rev-vdW-DF2 run on NbTiSSe3 (P3m1), at 3 GPa finished: cell volume per atom = 19.6 Å3/atom